Simulation summary

At the transition-state theory on optB88-vdW//r²SCAN+rVV10 level, H2 adsorbed on β-Si3N4(0001) with 6.0 OH and 6.0 NH per nm², carrying the product of O-H* + Ru(tmm)(CO)3 → O-Ru(CO)3(tmm·H)* (surface cell area 1.50 nm²) (remark: not checked against measurements; the slab has a lower form) shows an Arrhenius Ea for molecular desorption at 250 °C of 0.01 eV, a log10[k_des,mol (s⁻¹)] at 150 °C of 12.6, a log10[k_des,mol (s⁻¹)] at 250 °C of 12.6, a log10[k_des,mol (s⁻¹)] at 350 °C of 12.6 and a log10[k_des,mol (s⁻¹)] at 450 °C of 12.6.
According to r²SCAN+rVV10, single Rh atom on freestanding 1T-ZrS₂ monolayer with one S vacancy in the top S layer (adsorption from the upper side, relaxed) has a Bader charge of Rh of -0.47 e, a Hirshfeld-partitioned spin magnetization on Rh of 0.22 Bohr magnetons, a total magnetisation of 1 Bohr magnetons, a nearest-neighbour Rh–S distance of 2.35 Å and a nearest-neighbour Rh–Zr distance of 2.67 Å.
At the r²SCAN+rVV10 level, a shorted capacitor of polar (Pca21) ZrO2 (001) between Co-ended CoSi2(001) electrodes (8 cation planes thick, fluorite-type CoSi2 strained to fit the film, abrupt single-domain model, polarization counted from cubic fluorite, at the interface that the polarization points toward) (remark: not checked against measurements; the film reconstructed here) shows a N_contacts/A for O(film)–Co(electrode) of 7.5 per nm², a length of the shortest contact between oxygen in the film and cobalt in the electrode of 1.89 Å, an average contact length d_avg from oxygen in the film to cobalt in the electrode of 1.90 Å, a N_contacts/A for Zr(film)–Co(electrode) of 30.0 per nm², a length of the shortest contact between zirconium in the film and cobalt in the electrode of 2.90 Å and an average contact length d_avg from zirconium in the film to cobalt in the electrode of 3.13 Å.
According to ωB97M-V//ωB97X-D3(BJ), the gas-phase dissociative ionization e⁻ + TiCl2(NMe2)2 → TiCl2(NMe2) + NMe2⁺ + 2 e⁻ (remark: not checked against measurements; a ground state's spin is unsure; the ion is taken intact, though it has a lower isomer) has a minimum energy thermochemically required for the reaction at 0 K of 11.79 eV.
According to rev-vdW-DF2//r²SCAN+rVV10, the reaction SiMe2(C2H4CF3)(NMe2) → SiC6H13NF3* + CH3* (SiMe2(C2H4CF3)(NMe2) = (dimethylamino)dimethyl(3,3,3-trifluoropropyl)silane) on W (110), bare (surface cell area 1.13 nm²) (remark: not checked against measurements) has a ΔEr for forming the adsorbed products from the non-interacting reactants, with the surface annealed of -2.69 eV.
According to HSE06 hybrid DFT, C_Si near the interface of SiO₂ with the polar (0001) and (000-1) faces of 4H-SiC (1.4 Å beneath the SiO₂-covered (0001̄) C face of 4H-SiC, interface 2, site coordinated to 4 C) (remark: one site in one model; a metastable level; includes a wider rearrangement of the stack; this method missed its lab check; includes rebonding) has an ε_vert(+2 → +1) − E_VBM of 4H-SiC of 1.82 eV, a Franck-Condon relaxation energy in charge state +1 after the vertical transition from +2 of 0.68 eV, an ε_vert(+1 → +2) − E_VBM of 4H-SiC of -0.06 eV, a Franck-Condon relaxation energy in charge state +2 after the vertical transition from +1 of 1.19 eV and a mass-weighted atomic displacement on charge capture or emission, ΔQ (+2/+1) of 12.3 amu^½ Å.
According to r²SCAN+rVV10, the etch step (*Si)SiF3 + HF(g) + HF(g) → *SiH + HF(g) + SiF4(g) (HF breaking the last Si-Si back bond, with a second HF as the proton's relay; once the site has reacted with 2 HF) on Si(100)-(2×1):H with one H on each dimer atom (1.18 nm² supercell) has a new silicon–hydrogen bond length in the product of 1.48 Å.
At the ωB97M-V//ωB97X-D3(BJ) level, the gas-phase electron-impact dissociative ionization BCl₂(OH) + e⁻ → OH⁺ + BCl₂ + 2e⁻ (remark: not checked against measurements) shows a minimum energy thermochemically required for the reaction at 0 K of 19.34 eV.
At the rev-vdW-DF2 level, an adatom of Au on free-standing monolayer GeS (puckered) (remark: its spin or shape changed in this method; such values missed their lab check) shows a charge-state transition level (0/1-) referenced to the VBM of 1.05 eV, a charge-state transition level (0/1-) under the CBM of 0.60 eV and a (0/-1) charge transition level relative to the vacuum level of -4.10 eV.
At the scalar-relativistic Hartree-Fock level, the isolated neutral P–Sb diatomic system (energies in the center-of-mass system, classical scattering by the repulsive branch of the lowest state identified) (remark: not checked against measurements) shows a transport cross section at 100 eV of 4.26 Å², a transport cross section at 300 eV of 2.50 Å² and a transport cross section at 1000 eV of 1.30 Å².
According to DFT (PBEsol), a Co-vacancy complex in fcc iridium (in the energetically most favorable arrangement on its migration route) has a solute local moment of 1.1 Bohr magnetons and a difference in total spin moment between the defective and perfect supercells, M(defect) − M(perfect) of 1.2 Bohr magnetons.
At the r2SCAN meta-GGA level, substitutional Al at the Ru site of the Σ5 (310)[001] symmetric tilt grain boundary in CsCl-type RuAl (replacing Ru at a distance of 3.2 Å from the grain-boundary plane, 0.84 nm² per antisite atom) (remark: not checked against measurements) shows a segregation energy from substitutional solution in the RuAl bulk (negative when the solute is bound) of 0.37 eV.
According to r²SCAN+rVV10, AsH₃ on clean C54-TiSi₂(001) (molecular adsorption, coverage 0.64 nm⁻²) (remark: the thin slab distorts; the surface is metastable, as it has a lower form; at best metastable, as a reacted form is lower in r2SCAN+rVV10) has an energy cost of deforming the surface to its adsorbed geometry of 0.01 eV, an energy cost of distorting the adsorbate from its free geometry to its adsorbed geometry of 0.04 eV, an interaction term of the adsorption energy, with adsorbate and surface in their deformed geometries of -1.01 eV, an Ec^nl contribution to E_ads of -0.20 eV, an adsorption-induced change in zero-point energy of 0.06 eV and a highest adsorbate harmonic frequency of 2219 cm⁻¹.
At the RPBE ΔSCF on r²SCAN+rVV10 geometries level, a C atom (in C2H6N; bonded to 3 H and N; one of 2 alike) of the adsorbed product of the step Hf(NMe2)4 → Hf(NMe2)3* + NMe2* on bare (111)-oriented aluminum surface (coverage = 0.91/nm2) (remark: its lab check passed, but had no case like this; the product may have lower forms) shows a C 1s binding energy (referenced to the Fermi level, calibrated to one measured line) of 285.60 eV.
According to harmonic transition-state theory on rev-vdW-DF2, the decomposition of surface-bound HCOOH to surface-bound CHOH and oxygen adatom on Cu(111) (remark: this method missed its lab check on barriers) has a decadic logarithm of the forward rate coefficient in s⁻¹ at 200 °C of -8.0, a decadic logarithm of the forward rate coefficient in s⁻¹ at 300 °C of -4.5, a decadic logarithm of the forward rate coefficient in s⁻¹ at 400 °C of -2.1, a log10(k_rev/s⁻¹) at 300 °C, per site at unit coverages of 10.1 and a log10 γ at 300 °C, γ = reaction probability per gas-surface collision of -17.0.
At the r2SCAN meta-GGA level, an O atom (bonded to 1 In, 1 Ga and 1 Zn; 2.53 Å from the defect) at interstitial H (charge -1; as a hydroxyl; nearest metals Ga at 2.4 Å, Ga at 2.4 Å, Zn at 2.6 Å, Zn at 3.1 Å and Zn at 3.1 Å) in amorphous InGaZnO4 (remark: not checked against measurements; a learned potential made the glass; metals trap two of the electrons, and in HSE06 such forms are almost never as stable as charge +1; includes a lasting rearrangement of the glass; without the cell's charged background, about 0.2 eV higher per unit of positive charge; with the core hole its sign may differ) shows an initial-state ΔBE(O 1s) vs. the O mean in the defect-free film of -0.73 eV and an initial-state chemical shift of the O 1s XPS binding energy from the same atom's defect-free value of -0.46 eV.